Simulation summary

According to r2SCAN, TaHfC (Pnma, orthorhombic) has a volume of 14.9 Å³ per atom.
According to r2SCAN, AgPbBiF6 (P-31c) has a volume of 18.5 Å³ per atom.
At the r2SCAN+rVV10 level, C16H16O4S (P-1, triclinic) shows a volume of 9.1 Å³ per atom.
At the r2SCAN+rVV10 level, Ce2CaCs3S6 (C2/m, monoclinic) shows a volume of 30.3 Å³ per atom.